DFT results

Task: estimate the HISS result for S on O's site in bixbyite In2O3 in Ia-3 (net spin 1 μB at charge +1 and 0 μB at charge 0) (remark: one charge is never the lowest (negative U); such values missed their lab check).
Answer: vertical emission energy for radiative capture of an electron by the defect in charge state +1 0.61 eV and vertical photoionisation energy for electron release from charge state 0 3.19 eV

Task: estimate the r2SCAN meta-GGA result for a B-for-Hf substitution (BHf) in monoclinic hafnia in P2₁/c, monoclinic (net spin moment: 1 μB for charge 0, 0 μB for charge -1) (remark: it has rearranged away from the named sites; such energies were too low in their lab check).
Answer: vertical emission energy for radiative capture of an electron by the defect in charge state 0 3.14 eV

Q: What does HSE06 hybrid DFT give for Au at a substitutional site adjacent to a F interstitial (Au_Si–Fᵢ) in silicon (net spin moment: 1 μB for charge +1, 2 μB for charge 0) (remark: it has rearranged away from the named sites; the spin is unsure; such energies were too low in their lab check)?
A: The vertical emission energy for radiative capture of an electron by the defect in charge state +1 is 0.65 eV, the vertical photoionisation energy for electron release from charge state 0 is 0.85 eV, the vertical emission energy for radiative hole capture at charge state 0 is 0.29 eV and the Franck-Condon photoionization energy for hole release from charge +1 is 0.49 eV.

Task: estimate the DD-r2SCAN result for Re on Si's site in β-Si3N4 in P63/m (net spin 1 μB at charge 0 and 0 μB at charge -1) (remark: such values missed their lab check).
Answer: vertical emission energy for radiative capture of an electron by the defect in charge state 0 2.19 eV, vertical photoionisation energy for electron release from charge state -1 3.58 eV, vertical emission energy for radiative hole capture at charge state -1 3.37 eV and Franck-Condon photoionization energy for hole release from charge 0 4.76 eV

Q: What does HISS give for N on Ge's site next to Si on Ge's site in diamond-cubic Ge in Fd-3m (net spin 1 μB at charge 0 and 0 μB at charge -1) (remark: such values missed their lab check)?
A: The vertical emission energy for radiative capture of an electron by the defect in charge state 0 is 0.20 eV, the vertical photoionisation energy for electron release from charge state -1 is 0.91 eV, the vertical emission energy for radiative hole capture at charge state -1 is 0.15 eV and the Franck-Condon photoionization energy for hole release from charge 0 is 0.86 eV.

Task: estimate the HSE06 hybrid DFT result for a Cu-for-Hf substitution (CuHf) in HZO in Pc, monoclinic (net spin moment: 2 μB for charge -1, 1 μB for charge -2) (remark: such energies were too low in their lab check).
Answer: vertical emission energy for radiative capture of an electron by the defect in charge state -1 3.20 eV and vertical photoionisation energy for electron release from charge state -2 5.15 eV

Q: What does HISS give for Co on Ga's site in InGaZnO4 in P2/m (with its cations ordered, net spin 3 μB at charge +1 and 4 μB at charge 0) (remark: the spin is unsure; a lower electronic state was found; such values missed their lab check)?
A: The vertical emission energy for radiative capture of an electron by the defect in charge state +1 is 2.35 eV and the Franck-Condon photoionization energy for hole release from charge +1 is 1.69 eV.

Q: What does r2SCAN meta-GGA give for Ni at a substitutional site (NiC) in cubic diamond (carbon) (net spin moment: 0 μB for charge +2, 1 μB for charge +1) (remark: such energies were too low in their lab check)?
A: The vertical emission energy for radiative capture of an electron by the defect in charge state +2 is 4.12 eV and the Franck-Condon photoionization energy for hole release from charge +2 is 0.23 eV.